DFT results

Fd-3m TiW(100) [bcc (100)] on Fm-3m PbSe(100) by r2SCAN+rVV10 (remark: this method failed a lab check: work of separation) → work of separation per unit area 2.33 J/m2
Co(0001) on PbWO4(001) (scheelite structure) by r2SCAN+rVV10 (remark: this method failed a lab check: a work of adhesion's change between two substrates) → interface separation energy 0.86 J/m2, adhesion work (no more than twice the surface energy of the metal) 0.86 J/m2, contact angle (CA) 132 degrees
TiSi$_2$(010) (Fddd) covered by Pd$_7$Se$_4$(010) (P2$_1$2$_1$2) by r2SCAN+rVV10 → work of separation per unit area 2.79 J/m2, minimum interfacial distance 2.26 Å, work function of Pd$_7$Se$_4$ minus that of TiSi$_2$ 0.72 eV
HoRh(110) (Pm$\bar{3}$m) covered by Pd$_5$B$_2$(100) (C2/c) by r2SCAN+rVV10 → work of separation per unit area 3.24 J/m2, minimum interfacial distance 2.54 Å, work function of Pd$_5$B$_2$ minus that of HoRh 0.63 eV
Pnma Ni2Si(101) on P63mc InN(10-10) by r2SCAN+rVV10 (remark: this method failed a lab check: work of separation) → work of separation per unit area 2.60 J/m2
ScAl$_3$N$_4$(010) (Cm) [wurtzite (11-20)] covered by ScAl$_3$C$_3$(0001) (P6$_3$/mmc) by r2SCAN+rVV10 → work of separation per unit area 2.21 J/m2, minimum interfacial distance 1.97 Å, interface dipole barrier -1.19 eV
ZnPdF$_6$(01$\bar{1}$2) (R$\bar{3}$) covered by Pt(111) (Fm$\bar{3}$m) by r2SCAN+rVV10 (remark: this method failed a lab check: work of separation) → work of separation per unit area 0.80 J/m2
TaB$_2$(0001) (P6/mmm) covered by Cu$_3$Au(111) (Pm$\bar{3}$m) by r2SCAN+rVV10 → work of separation per unit area 4.17 J/m2, minimum interfacial distance 2.57 Å, work function of Cu$_3$Au minus that of TaB$_2$ 0.03 eV